Computed values

With r2SCAN+U, we obtain for GaCr2VO6 [R3] an effective mass of conduction electrons within the a–b plane of 14 m_e.